MgVN₂ (R3̄m), (112̄0) face, slab thickness = 4.3 Å | r2SCAN meta-GGA | E_surf 2.44 J m-2
Nb₂Sn (I4/mmm), (001) face, slab thickness = 18.1 Å | MACE-MPA-0 (machine-learned potential) | E_surf 2.75 J m-2
MoAs₂ (C2/m), (110) face, slab thickness = 6.1 Å | r2SCAN meta-GGA | E_surf 1.13 J m-2
marcasite-type NiSe2 (Pnnm), (100) surface, 9.7 Å film | MACE-MPA-0 (machine-learned potential) | E_surf 0.64 J m-2
TiIr₈ (I4/mmm), (110) face, slab thickness = 11.5 Å | PET-OMat-S (machine-learned potential) | E_surf 2.59 J m-2
MgLa₂SiO₆ (I4/m), (100) face, slab thickness = 8.0 Å | optPBE-vdW (remark: doubtful: it includes the strain energy of another functional's geometry) | E_surf 1.29 J m-2
BiGaO₃ (Pmc2₁), (010) face, slab thickness = 17.6 Å | DFT (PBEsol) | E_surf 1.05 J m-2
Ti₅WCo₄ (P4/mmm), (110) face, slab thickness = 4.3 Å | r2SCAN+rVV10 | E_surf 2.38 J m-2
LaRu2SiAs (I4mm), (100) surface, 12.6 Å film | r2SCAN+SOC (remark: doubtful: it includes the strain energy of another functional's geometry) | E_surf 1.82 J m-2
Ru₂CuAl₆ (C2/m), (100) face, slab thickness = 12.5 Å | DFT (PBEsol) | E_surf 1.73 J m-2
HfTaW₂Si₂ (Fmm2), (110) face, slab thickness = 4.4 Å | HISS (remark: doubtful: it includes the strain energy of another functional's geometry) | E_surf 2.39 J m-2
VCr₅ (Cmmm), (100) face, slab thickness = 12.0 Å | HSE06 hybrid DFT (remark: doubtful: it includes the strain energy of another functional's geometry) | E_surf 3.71 J m-2
TaW₂Mo (Immm), (010) face, slab thickness = 8.9 Å | r2SCAN meta-GGA | E_surf 3.26 J m-2
MgZrAl (P6̄2m), (101̄0) face, slab thickness = 13.6 Å | DFT (PBEsol) | E_surf 1.61 J m-2
Nb₂Co₂GaSb (I4̄2d), (110) face, slab thickness = 4.1 Å | DFT-LDA (remark: doubtful: it includes the strain energy of another functional's geometry) | E_surf 2.43 J m-2
SrLaPt2P2 (P-3m1), (11-20) surface, 4.1 Å film | r2SCAN+SOC (remark: doubtful: it includes the strain energy of another functional's geometry) | E_surf 1.14 J m-2
Mn₄GeS₈ (F4̄3m), (001) face, slab thickness = 13.9 Å | HSE06 hybrid DFT (remark: doubtful: it includes the strain energy of another functional's geometry) | E_surf 0.03 J m-2
Y₅AgIn₄ (P4/mmm), (110) face, slab thickness = 10.0 Å | DFT (PBEsol) | E_surf 1.02 J m-2
MgCN2 (Pnma), (010) surface, 4.9 Å film | r2SCAN meta-GGA | E_surf 0.87 J m-2
Pb2Ti3O8 (C2/m), (110) surface, 16.0 Å film | r2SCAN meta-GGA | E_surf 0.61 J m-2
TiTa₅W₆ (Immm), (001) face, slab thickness = 20.3 Å | r2SCAN+SOC | E_surf 3.05 J m-2
CsCl-type YAl, (110) face, slab thickness = 5.0 Å | r2SCAN meta-GGA | E_surf 1.12 J m-2
HgInPSe (R3m), (112̄0) face, slab thickness = 12.6 Å | WC (remark: doubtful: it includes the strain energy of another functional's geometry) | E_surf 0.48 J m-2
Mg₃Ga (Pm3̄m), (111) face, slab thickness = 5.0 Å | r2SCAN+SOC | E_surf 0.63 J m-2
Pb₄SnSe₂Te₃ (Imm2), (010) face, slab thickness = 6.3 Å | DFT (PBEsol) | E_surf 0.17 J m-2
Ga4AlP3Sb2 (Cm), (010) surface, 4.0 Å film | HSEsol+SOC (remark: doubtful: it includes the strain energy of another functional's geometry) | E_surf 0.60 J m-2
Mg₄ZrZn₅ (P4/mmm), (110) face, slab thickness = 6.8 Å | r2SCAN meta-GGA | E_surf 1.02 J m-2
Ca₃PdIn₃Sn₂ (P6̄2m), (101̄0) face, slab thickness = 13.1 Å | HSE03 (remark: doubtful: it includes the strain energy of another functional's geometry) | E_surf 0.75 J m-2
CdHgS₂ (I4̄2d), (110) face, slab thickness = 8.3 Å | r2SCAN meta-GGA | E_surf 0.33 J m-2
Mo₂As₃ (P2₁/m), (001) face, slab thickness = 8.6 Å | DFT-LDA (remark: doubtful: it includes the strain energy of another functional's geometry) | E_surf 1.72 J m-2
Ba₂MgS₂I₂ (I4/mmm), (100) face, slab thickness = 9.9 Å | vdW-DF3-opt1 (remark: doubtful: it includes the strain energy of another functional's geometry) | E_surf 0.52 J m-2
GeSi3C3Sn (Amm2), (010) surface, 10.3 Å film | DFT (PBEsol) | E_surf 1.43 J m-2